Computed values

[rev-vdW-DF2] Co₄Lu₃LaSi₄ (I4mm): calculated energy band gap = 0.00 eV